GeSi5 (space group Imm2), +3% [001] uniaxial strain, lateral dimensions fixed by MACE-MPA-0 (machine-learned potential) → E(ε) − E(0) 7.260 meV per atom, uniaxial normal stress (compression negative) 3.732 GPa
wurtzite MgSe (space group P63mc), +2.25% uniaxial strain along [1-100], other dimensions held by LDA → E(ε) − E(0) 2.561 meV per atom, uniaxial normal stress (compression negative) 1.623 GPa
CdGeAsSb (space group Cc), (100) in-plane biaxial strain of +2% by r2SCAN → E(ε) − E(0) 7.452 meV per atom, mean in-plane normal stress in the tension-positive convention 2.060 GPa
LaSbS2F2 (space group Pmn2_1), (001) in-plane biaxial strain of +2.25%, no out-of-plane cell relaxation by PBEsol → E(ε) − E(0) 8.170 meV per atom, mean in-plane normal stress in the tension-positive convention 2.896 GPa
InAlN2 (space group R-3m), (0001) in-plane biaxial strain of +3.6% by PET-OMAD-S+D3(BJ) (machine-learned potential) → E(ε) − E(0) 41.14 meV per atom, mean in-plane normal stress in the tension-positive convention 16.29 GPa
LuScTe2BrCl (space group Pmm2), -1.5% biaxial strain in the (001) plane by LDA → E(ε) − E(0) 5.072 meV per atom, mean in-plane normal stress in the tension-positive convention -1.746 GPa
Ga2S2Te (space group Cc), +3% uniaxial strain along [100], other dimensions held by LDA → E(ε) − E(0) 4.274 meV per atom, uniaxial normal stress (compression negative) 1.756 GPa
CsK4CuO2Se (space group P4/mmm), +1.5% strain applied along the [001] axis by PBEsol → E(ε) − E(0) 1.018 meV per atom, uniaxial normal stress (compression negative) 0.743 GPa